First-principles data

Calculations on the gas-phase dissociation EtSH → CH3CHSH + H (parent molecule: ethanethiol) with PBE0-D3(BJ)//ωB97X-D3(BJ) (remark: not checked against measurements) yield a bond strength (BDE, 0 K) of 3.78 eV.

Calculations on the gas-phase dissociation BH2(NMe2) → BH(NMe2) + H with r2SCAN-D4//ωB97X-D3(BJ) (remark: not checked against measurements) yield a bond strength (BDE, 0 K) of 4.30 eV.

With ωB97M-V//ωB97X-D3(BJ), we obtain for the gas-phase dissociation NiF(acac) → Ni(acac) + F (acac: acetylacetonato) (remark: not checked against measurements) a bond strength (BDE, 0 K) of 4.63 eV.

Calculations on the gas-phase dissociation InO → In + O with PBE0-D3(BJ)//ωB97X-D3(BJ) (remark: not checked against measurements) yield a bond strength (BDE, 0 K) of 3.29 eV.